Computed values

crystal & symmetry & method & result \\
\hline
monoclinic Cd2Sn2PSb3 & C2, #5 & HISS & volume per atom 32 Å^3/atom \\
tetragonal Mg3PdZn2 & P4/mmm, #123 & r2SCAN+D3(BJ)+SOC & E_form -0.3 eV atom⁻¹ \\
trigonal Al3BN2As2 & P3m1, #156 & r2SCAN+SOC & volume per atom 14 Å^3/atom \\
La2RuZn3 & R-3m & LDA & volume per atom 18 Å^3/atom \\